compound & case & functional & remark & result \\
\hline
N on O's site in amorphous In-Ga-Zn oxide (In:Ga:Zn = 3:1:1) & mean over sites & DD-PBE0 & a learned potential made the glass; not checked against measurements, and a related check on crystals missed; a single hole may be bound too weakly & effective correlation energy U_eff -0.07 eV \\
O vacancy near an interface of the HfO$_2$/SiO$_2$/Si(110) stack & 0.8 Å into the amorphous SiO2 from interface 1, the upper (110) face of Si against SiO2, at a site bonded to 2 Si & HSE & one site in one model; this method missed its lab check & effective U for charge state +1 0.18 eV \\
interstitial-type O defect near the boundary of non-crystalline HfO$_2$ on non-crystalline InGaZn$_4$O$_7$ & 2.4 Å into the amorphous HfO2 from interface 1, bonded to 3 Hf + 1 O at charge +2, bonded to 4 Hf at charge -2 & HSE & one site in one model; the defect moves or rebonds away from this site; its depth differs with its charge; this method missed its lab check & effective U for charge state +1 -1.39 eV \\
O interstitial near the Ge(001) interface with HfO$_2$ & 1.1 Å into the Ge from interface 1, the upper (001) face of Ge against HfO2, bonded to 2 Ge at charge +2, bonded to 1 Ge + 1 Hf at charge -2 & r²SCAN & one site in one model; includes a wider rearrangement of the stack; not converged with the cell's size; the same calculation in HSE06 missed its lab check & effective U for charge state +1 -0.85 eV \\
threefold-coordinated Ge atom with one dangling bond and three Ge neighbours, near the interface between GeO$_2$ and Ge(110) & 0.7 Å into the Ge from interface 2 & TASK & one site in one model; the same calculation in HSE06 failed its lab check on Si and SiC & effective U for charge state 0 0.53 eV \\
Ga vacancy near the HfO$_2$/GaAs(110) interface & 3.3 Å into the GaAs from interface 2, the lower (110) face of GaAs against HfO2, at a site bonded to 4 As & r²SCAN & one site in one model; a broken-symmetry spin state; the same calculation in HSE06 missed its lab check & effective U for charge state -1 0.28 eV; effective U for charge state -2 0.33 eV \\
interstitial C near the interface of Al2O3 on 4H-SiC(0001) & 4.4 Å into the amorphous Al2O3 from interface 2, the C face, (000-1), of 4H-SiC against Al2O3, bonded to 1 Al + 2 O at charge +2, bonded to 3 Al + 1 O at charge -2 & r²SCAN & one site in one model; includes a wider rearrangement of the stack; the defect moves or rebonds away from this site; the same calculation in HSE06 missed its lab check & effective U for charge state -1 0.66 eV \\
interstitial O near the interface of SiO2 on the polar faces of 4H-SiC (model 3) & 2.8 Å into the amorphous SiO2 from interface 1, the Si face, (0001), of 4H-SiC against SiO2, bonded to 2 Si at charge 0, bonded to 2 Si at charge -2 & HISS & one site in one model; the defect moves or rebonds away from this site; the same calculation in HSE06 missed its lab check & effective U for charge state -1 0.84 eV \\